Computed values

NO on the (101) surface of α-cristobalite SiO₂ carrying 4.9 Si–CH₃ groups per nm², coverage 0.61 per nm², reacted: CH3NO (with CH3 from the surface, on Si) | HSE06-D3//r2SCAN+rVV10 (remark: not checked against measurements; other products may be lower) | energy of reactive adsorption from the gas phase, negative for exothermic adsorption -0.76 eV
SiH(NMe2)3 adsorbed on bare wurtzite ZnO(10-10), coverage 0.75 per nm², reacted: split into SiC6H18N3 (on O and Zn) and H (on Zn), 1 Si-H bond opened | HSE06-D3//r2SCAN+rVV10 (remark: not checked against measurements; other products may be lower) | energy of reactive adsorption from the gas phase, negative for exothermic adsorption -2.81 eV